Computed values

TiAgCuRu (#99) / DFT-r2SCAN / mean atomic volume: 14.6 Å3/atom